Simulation summary

AlN in the wurtzite structure with 25% Mg and 25% Zr cation substitution and with doped and dopant-free cation planes alternating along c, fully relaxed Al<sub>24</sub>Mg<sub>12</sub>Zr<sub>12</sub>N<sub>48</sub> supercell, single-domain
functional: r2SCAN
remark: not checked against measurements
elastic constant C11: 267 GPa
elastic constant C12: 116 GPa
elastic constant C13: 114 GPa
elastic constant C33: 199 GPa
elastic constant C44: 72 GPa

wurtzite GaN alloyed with Ca and Nb at 25% and 12.5% of the cation sites, respectively, 0 GPa, Ga<sub>30</sub>Ca<sub>12</sub>Nb<sub>6</sub>N<sub>48</sub> quasirandom supercell, single configuration, one polar domain
functional: LDA
remark: not checked against measurements
elastic constant C11: 208 GPa
elastic constant C12: 102 GPa
elastic constant C13: 89 GPa
elastic constant C33: 163 GPa
elastic constant C44: 44 GPa

polar orthorhombic (Pca21) HfO2 with Ho on 6.25% of the cation sites and compensating vacancies on 1.56% of the O sites, stress-free, one quasi-random Hf30Ho2O63 cell, single domain, axis 1 the long one and 3 along the polarization as counted from fluorite
functional: PBEsol
remark: not checked against measurements
elastic constant C11: 371 GPa
elastic constant C22: 380 GPa
elastic constant C33: 376 GPa
elastic constant C23: 128 GPa
elastic constant C13: 118 GPa
elastic constant C12: 149 GPa

polar orthorhombic (Pca21) HfO2 with Mg on 3.12% of the cation sites, compensating vacancies on 1.56% of the O sites and uncompensated vacancies on 1.56% of the O sites, stress-free, one quasi-random Hf31MgO62 cell, single domain, axis 1 the long one and 3 along the polarization as counted from fluorite
functional: HSE06
remark: not checked against measurements
elastic constant C11: 359 GPa
elastic constant C22: 400 GPa
elastic constant C33: 400 GPa
elastic constant C23: 128 GPa
elastic constant C13: 103 GPa
elastic constant C12: 136 GPa

Ge-substituted wurtzite ZnO (cation-site fraction 2.08%) with compensating cation vacancies (cation-site fraction 2.08%), 0 GPa, Zn<sub>46</sub>GeO<sub>48</sub> quasirandom supercell, single configuration, one polar domain
functional: HSE06
remark: not checked against measurements
elastic constant C11: 199 GPa
elastic constant C12: 111 GPa
elastic constant C13: 96 GPa
elastic constant C33: 205 GPa
elastic constant C44: 41 GPa

polar Pca2₁ Hf<sub>0.5</sub>Zr<sub>0.5</sub>O<sub>2</sub> with cation-site fractions of 3.12% Zn and 3.12% W, 0 GPa, Hf<sub>15</sub>Zr<sub>15</sub>ZnWO<sub>64</sub> quasirandom supercell, single configuration, single domain, 1-axis on the long axis, 3-axis on the polarization vector as defined from cubic fluorite
functional: PBEsol
remark: not checked against measurements
elastic constant C11: 346 GPa
elastic constant C22: 372 GPa
elastic constant C33: 363 GPa
elastic constant C23: 124 GPa
elastic constant C13: 105 GPa
elastic constant C12: 136 GPa

wurtzite GaN alloyed with Mg and Sn at 16.7% and 16.7% of the cation sites, respectively, 0 GPa, Ga<sub>32</sub>Mg<sub>8</sub>Sn<sub>8</sub>N<sub>48</sub> quasirandom supercell, single configuration, one polar domain
functional: r²SCAN+rVV10
remark: not checked against measurements
elastic constant C11: 304 GPa
elastic constant C12: 123 GPa
elastic constant C13: 94 GPa
elastic constant C33: 315 GPa
elastic constant C44: 81 GPa

non-centrosymmetric orthorhombic Pca21 ZrO<sub>2</sub> with Se on 3.12% of the anion positions, unstressed Zr<sub>32</sub>O<sub>62</sub>Se<sub>2</sub> supercell, single-domain, long axis labelled 1, positive 3 along the polarization relative to the fluorite parent phase
functional: LDA
remark: not checked against measurements
elastic constant C11: 371 GPa
elastic constant C22: 329 GPa
elastic constant C33: 322 GPa
elastic constant C23: 124 GPa
elastic constant C13: 123 GPa
elastic constant C12: 184 GPa

wurtzite GaN alloyed with Be and Si at 4.17% and 4.17% of the cation sites, respectively, 0 GPa, Ga<sub>44</sub>Be<sub>2</sub>Si<sub>2</sub>N<sub>48</sub> quasirandom supercell, single configuration, one polar domain
functional: LDA
remark: not checked against measurements
elastic constant C11: 371 GPa
elastic constant C12: 138 GPa
elastic constant C13: 100 GPa
elastic constant C33: 413 GPa
elastic constant C44: 99 GPa

wurtzite ZnO with In on 8.33% of the cation sites and compensating vacancies on 4.17% of the cation sites, stress-free, one quasi-random Zn42In4O48 cell, single domain
functional: HSE06
remark: not checked against measurements
elastic constant C11: 186 GPa
elastic constant C12: 106 GPa
elastic constant C13: 87 GPa
elastic constant C33: 145 GPa
elastic constant C44: 40 GPa

wurtzite Al0.67Sc0.33N with Ca on 4.17% of the cation sites and Hf on 4.17% of the cation sites, stress-free, one quasi-random Al28Sc16Hf2Ca2N48 cell, single domain
functional: LDA
remark: not checked against measurements
elastic constant C11: 285 GPa
elastic constant C12: 158 GPa
elastic constant C13: 142 GPa
elastic constant C33: 165 GPa
elastic constant C44: 98 GPa

magnesium-doped Hf<sub>0.75</sub>Zr<sub>0.25</sub>O<sub>2</sub> in the polar Pca2_1 phase, Mg on 3.12% of cation sites with compensating V_O on 1.56% of O sites, 0 GPa, Hf<sub>23</sub>Zr<sub>8</sub>MgO<sub>63</sub> quasirandom supercell, single configuration, single domain, 1-axis on the long axis, 3-axis on the polarization vector as defined from cubic fluorite
functional: r²SCAN+rVV10
remark: not checked against measurements
elastic constant C11: 384 GPa
elastic constant C22: 397 GPa
elastic constant C33: 396 GPa
elastic constant C23: 130 GPa
elastic constant C13: 115 GPa
elastic constant C12: 149 GPa

Pca2₁ HfO<sub>2</sub> with 12.5% La on cation sites and compensating vacancies on 3.12% of O sites, dopants filling adjacent cation planes perpendicular to the b axis in turn, unstressed Hf<sub>28</sub>La<sub>4</sub>O<sub>62</sub> supercell, single-domain, long axis labelled 1, positive 3 along the polarization relative to the fluorite parent phase
functional: HSE06
remark: not checked against measurements
elastic constant C11: 296 GPa
elastic constant C22: 358 GPa
elastic constant C33: 362 GPa
elastic constant C23: 118 GPa
elastic constant C13: 90 GPa
elastic constant C12: 117 GPa

cation–anion codoped Pca2₁ ZrO<sub>2</sub> (Al on 6.25% of cation sites, H on 3.12% of anion sites), 0 GPa, Zr<sub>30</sub>Al<sub>2</sub>O<sub>62</sub>H<sub>2</sub> quasirandom supercell, single configuration, single domain, 1-axis on the long axis, 3-axis on the polarization vector as defined from cubic fluorite
functional: PBEsol
remark: not checked against measurements
elastic constant C11: 337 GPa
elastic constant C22: 357 GPa
elastic constant C33: 342 GPa
elastic constant C23: 120 GPa
elastic constant C13: 106 GPa
elastic constant C12: 135 GPa

polar Pca2₁ HfO<sub>2</sub> with cation-site fractions of 3.12% Mg and 6.25% Nb, 0 GPa, Hf<sub>29</sub>Nb<sub>2</sub>MgO<sub>64</sub> quasirandom supercell, single configuration, single domain, 1-axis on the long axis, 3-axis on the polarization vector as defined from cubic fluorite
functional: r2SCAN
remark: not checked against measurements
elastic constant C11: 362 GPa
elastic constant C22: 405 GPa
elastic constant C33: 400 GPa
elastic constant C23: 128 GPa
elastic constant C13: 100 GPa
elastic constant C12: 136 GPa

polar Pca2₁ HfO<sub>2</sub> with cation-site fractions of 3.12% Ba and 3.12% W, 0 GPa, Hf<sub>30</sub>BaWO<sub>64</sub> quasirandom supercell, single configuration, single domain, 1-axis on the long axis, 3-axis on the polarization vector as defined from cubic fluorite
functional: HSE06
remark: not checked against measurements
elastic constant C11: 267 GPa
elastic constant C22: 383 GPa
elastic constant C33: 371 GPa
elastic constant C23: 125 GPa
elastic constant C13: 69 GPa
elastic constant C12: 107 GPa